Simulation summary

formula  symmetry  method  formation energy per atom [eV per atom]  measured
Zn5Li7Ge3  P-43m  GGA-PBEsol  -0.3  -
Ga2O3  Cmc21  r²SCAN  -2.1  Ga2O3 (C2/m): formation enthalpy = -1080 kJ/mol (298 K)
Sc4AgC2I  R-3m  r²SCAN+rVV10  -0.7  -
IrLa  Pnma  r²SCAN  -0.7  -
thallium calcium bromide  Cmcm  r²SCAN+rVV10  -1.8  -
CdLaSrH  P4/nmm  rev-vdW-DF2  -0.4  -
filled skutterudite Fe4LaSb12  -  r²SCAN  -0.1  -
sodium metaborate  P2_1/c  GGA-PBEsol  -2.3  NaBO2 (R-3c): formation enthalpy = -977 kJ/mol (298 K)